Computed values

| Compound | Method | Remark | Free energy of adsorption with harmonic vibrational contributions at 200 °C and 10 Pa [eV] | Free energy of adsorption with harmonic vibrational contributions at 300 °C and 10 Pa [eV] | Free energy of adsorption with harmonic vibrational contributions at 400 °C and 10 Pa [eV] |
|---|---|---|---|---|---|
| CH3C(CH2)CH3 on Ir(111) | optB88-vdW//rev-vdW-DF2 | the same calculation in rev-vdW-DF2 missed its lab check on binding energies | 0.05 | 0.32 | 0.60 |